{"compound": "β-Si3N4", "space_group": "P63/m", "system": "C on Si's site next to Hf on Si's site, net spin 0 μB at charge 0 and 1 μB at charge -1", "method": "DD-r2SCAN", "remark": "such barriers missed their lab check, and real ones can be far lower", "Marcus capture barrier (electron capture at charge 0) [eV]": 1.08, "classical capture barrier from the configuration-coordinate curves (hole capture at charge -1) [eV]": 1.56, "Marcus capture barrier (hole capture at charge -1) [eV]": 2.28}